First-principles data

Formula  Space group  Case  Functional  Heat of solution of Sr on Mo's site [eV]  Heat of solution of Sr on Mo's site at saturation [eV]  Change of volume by one atom of Sr on Mo's site [Å³]
Ti$_{4}$MoC$_{5}$  R$\bar{3}$m  dilute Sr solute  DFT-r2SCAN  4.92  5.21  12.3
B19 MoIr  -  dilute Sr solute  DFT-r2SCAN  4.25  4.57  10.7